Calculations on WMoSi4 (space group Cmme) with GGA-PBEsol yield a formation energy from the elements of -0.5 eV per atom.